Calculated properties

O vacancy near the interface of monoclinic HfO<sub>2</sub> with its (001) face on amorphous SiO<sub>2</sub>, distance from interface 1 into m-HfO<sub>2</sub>: 0.7 Å, site bonded to 2 hafnium atoms by HISS (remark: one site in one model; shallow levels aren't counted) → stable charge with the Fermi level at the VBM of monoclinic HfO2 2 e, stable charge with the Fermi level at the CBM of monoclinic HfO2 0.00 e